subsurface interstitial N under the Cu(111) surface, the most weakly bound atom of an adsorbed layer of 5.9 N atoms/nm² (3 per cell), with the others left on the surface, most stable site up to 2.15 Å deep by rev-vdW-DF2 (remark: this atom moved to a lower site on the surface, so it may no longer be the most weakly bound; metastable, as a structure with a displaced host atom lies lower) => signed vertical distance of N above the clean slab's top atoms -0.36 Å, N–Cu NN distance 1.85 Å, nearest-neighbor N–N distance between this atom and the rest of the layer 3.68 Å, Bader charge on N -1.05 e